{"formula": "(-111)-oriented monoclinic HfO2 after surface hydroxylation (2.3 × 10¹⁴ terminal and 2.3 × 10¹⁴ bridging OH groups/cm²)", "case": "surface O atom (bonded to 3 Hf, and to Si of the adsorbate; 1.1 Å below the adsorbate-free surface's top heavy atom) beside intact adsorbed SiH3(NiPr2), coverage 0.76 per nm²", "xc": "HSE06 ΔSCF on r2SCAN+rVV10 geometries", "remark": "its lab check passed, but had no case like this", "O 1s XPS peak position on a binding-energy scale zeroed at the adsorbate-free surface's vacuum level and calibrated with one measured line [eV]": 535.96, "O 1s CLS relative to the substrate component [eV]": 0.76}